Calculated properties

Task: estimate the DFT-PBE result for Ag6CS [P-6m2, #187] (fixed Ag6CSe cell).
Answer: average nearest-neighbor distance 2.492 Å and mean distance between the sulfur site and the 5 closest atoms 2.658 Å

Task: estimate the DFT-PBEsol result for Pd3Co3Sb2 [P4mm, #99] (fixed Co3Ni3Sb2 cell).
Answer: average nearest-neighbor distance 2.508 Å and mean distance between the palladium site and the 12 closest atoms 2.641 Å

Q: What does DFT-PBE give for a two-dimensional crystal of CuMg3Cl8 (biaxial in-plane strain ε = +1.6%)?
A: The average nearest-neighbor distance is 2.471 Å, the thickness between the outermost atoms is 2.764 Å, the smallest first-neighbour distance of magnesium is 2.499 Å and the longest Mg bond length in the first coordination shell is 2.575 Å.

Q: What does DFT-r2SCAN give for ZnMn3Te4 [P-43m, #215] (fixed ZnCd3Te4 cell)?
A: The average nearest-neighbor distance is 2.763 Å and the mean distance between the manganese site and the 4 closest atoms is 2.813 Å.

Task: estimate the DFT-PBEsol result for fluorite-type Ga2Au (fixed AuAl2 cell).
Answer: average nearest-neighbor distance 2.599 Å and mean distance between the gallium site and the 4 closest atoms 2.599 Å

Q: What does DFT-PBE give for AgMo [P4/nmm, #129] (fixed ZrAg cell)?
A: The average nearest-neighbor distance is 2.824 Å and the mean distance between the molybdenum site and the 14 closest atoms is 3.136 Å.

Task: estimate the DFT-PBEsol result for a two-dimensional crystal of CdI2 (biaxial in-plane strain ε = +1.5%).
Answer: average nearest-neighbor distance 2.988 Å, thickness between the outermost atoms 3.353 Å, smallest first-neighbour distance of cadmium 2.988 Å and longest Cd bond length in the first coordination shell 2.988 Å

Q: What does DFT-PBEsol give for MoH [P42/mmc, #131] (fixed TiH cell)?
A: The average nearest-neighbor distance is 1.849 Å and the mean distance between the molybdenum site and the 4 closest atoms is 1.849 Å.

Task: estimate the DFT-r2SCAN result for Al2BiLaO6 [I-42m, #121] (uniaxial [100] strain of +1.5%, laterally clamped).
Answer: average nearest-neighbor distance 2.026 Å, smallest first-neighbour distance of lanthanum 2.518 Å and longest La bond length in the first coordination shell 2.877 Å

Task: estimate the DFT-PBEsol result for FeB-type NiY [Pnma, #62] (+2.25% equibiaxial strain in (100), other strain components zero).
Answer: average nearest-neighbor distance 2.688 Å, smallest first-neighbour distance of nickel 2.515 Å and longest Ni bond length in the first coordination shell 2.515 Å

Task: estimate the DFT-PBEsol result for Cd2PI [R3m] (+3% uniaxial strain along [1-100], other dimensions held).
Answer: average nearest-neighbor distance 2.598 Å, smallest first-neighbour distance of phosphorus 2.440 Å and longest P bond length in the first coordination shell 2.552 Å

Task: estimate the PBE+D3(BJ) result for Ga2Li2SSe3 [P3m1, #156] (fixed In2Ga2SSe3 cell).
Answer: average nearest-neighbor distance 2.492 Å and mean distance between the lithium site and the 4 closest atoms 2.438 Å

Q: What does DFT-PBE give for NiO [P42/mnm, #136] (fixed ZnO cell)?
A: The average nearest-neighbor distance is 1.985 Å and the mean distance between the nickel site and the 4 closest atoms is 2.005 Å.

Q: What does DFT-PBE give for ReWO6 [P4/mmm, #123] (+1.2% [001]/[100] shear strain)?
A: The average nearest-neighbor distance is 1.899 Å, the smallest first-neighbour distance of oxygen is 1.887 Å and the longest O bond length in the first coordination shell is 1.929 Å.

Q: What does DFT-PBEsol give for In3Au2Sb [R3m, #160] (-2.25% equibiaxial strain in (0001), other strain components zero)?
A: The average nearest-neighbor distance is 2.794 Å, the smallest first-neighbour distance of antimony is 2.822 Å and the longest Sb bond length in the first coordination shell is 2.837 Å.

Task: estimate the DFT-PBEsol result for VTi6C2N5 [R3m, #160] (+1.5% equibiaxial strain in (0001), other strain components zero).
Answer: average nearest-neighbor distance 2.113 Å, smallest first-neighbour distance of vanadium 2.071 Å and longest V bond length in the first coordination shell 2.115 Å

Q: What does DFT-PBEsol give for SnSi7 [Amm2, #38] (fixed GeSi7 cell)?
A: The average nearest-neighbor distance is 2.333 Å and the mean distance between the tin site and the 4 closest atoms is 2.472 Å.

Q: What does PBE+D3(BJ) give for SnCdO2 [P4mm, #99] (fixed MgSnO2 cell)?
A: The average nearest-neighbor distance is 2.195 Å and the mean distance between the cadmium site and the 4 closest atoms is 2.243 Å.

Task: estimate the DFT-PBE result for HfN [P63/mmc, #194] (uniaxial [0001] strain of +1.6%, laterally clamped).
Answer: average nearest-neighbor distance 2.284 Å, smallest first-neighbour distance of hafnium 2.284 Å and longest Hf bond length in the first coordination shell 2.284 Å

Task: estimate the DFT-r2SCAN result for Sn4Ge2HfSiO16 [Fmmm, #69] (+1.2% [001]/[010] shear strain).
Answer: average nearest-neighbor distance 1.928 Å, smallest first-neighbour distance of germanium 1.886 Å and longest Ge bond length in the first coordination shell 2.019 Å

Task: estimate the DFT-PBE result for AlGa3O6 [Cm, #8] (+4.5% [100]/[010] shear strain).
Answer: average nearest-neighbor distance 1.877 Å, smallest first-neighbour distance of aluminum 1.888 Å and longest Al bond length in the first coordination shell 2.063 Å

Task: estimate the DFT-PBE result for SnTi2Pb3O9 [Cm, #8] (+1.5% equibiaxial strain in (001), other strain components zero).
Answer: average nearest-neighbor distance 2.026 Å, smallest first-neighbour distance of oxygen 1.726 Å and longest O bond length in the first coordination shell 2.093 Å

Task: estimate the DFT-PBEsol result for AlGa3P4 [Pmm2, #25] (+1.12% [100]/[010] shear strain).
Answer: average nearest-neighbor distance 2.356 Å, smallest first-neighbour distance of phosphorus 2.354 Å and longest P bond length in the first coordination shell 2.364 Å

Task: estimate the DFT-PBE result for GaVC2 [P3m1] (+2% biaxial strain in the (0001) plane, other dimensions held).
Answer: average nearest-neighbor distance 1.956 Å, smallest first-neighbour distance of vanadium 1.802 Å and longest V bond length in the first coordination shell 2.042 Å